Simulation summary

S6Se2TaW3 (space group Pmm2), substitutional Br impurity at the Se site, 1 in every 4 substituted
functional: OFR2
remark: doubtful: it includes the strain energy of another functional's geometry
substitution energy E_sub: -0.25 eV

Ca5ZnO6 (space group C2/m), In substituting for Ca (site 3 of 3), 1 in 20
functional: r²SCAN
substitution energy E_sub: 4.96 eV

InNa3P2 (space group P2_1/c), substitutional Sn impurity at the In site (site 1 of 2), 1 in every 8 substituted
functional: OFR2
remark: doubtful: it includes the strain energy of another functional's geometry
substitution energy E_sub: 0.87 eV

MnTe4Ti (space group P-3m1), substitutional P impurity at the Te site (next to 3 Ti), 1 in every 16 substituted
functional: rVV10
substitution energy E_sub: 0.38 eV

GaSiSr (space group P-6m2), substitutional Ge impurity at the Ga site, 1 in every 8 substituted
functional: SevenNet-l3i5 (machine-learned potential)
substitution energy E_sub: 0.39 eV

CsIn3 (space group F222), substitutional Sn impurity at the In site (6-fold site), 1 in every 18 substituted
functional: PET-OMAD-S (machine-learned potential)
substitution energy E_sub: 0.09 eV

FePt3 (space group P4/mmm), substitutional vanadium impurity at the Pt site (site 2 of 2), 1 in every 24 substituted
functional: GGA-PBEsol
remark: doubtful
substitution energy E_sub: -1.10 eV

akimotoite (MgO3Si) (space group R-3), substitutional Ge impurity at the Mg site, 1 in every 8 substituted
functional: PET-OMat-S (machine-learned potential)
substitution energy E_sub: 5.18 eV